{"compound": "MgZn4S3Se2", "space_group": "R3m", "method": "GGA-PBEsol", "V/N [Å^3/atom]": 21.1}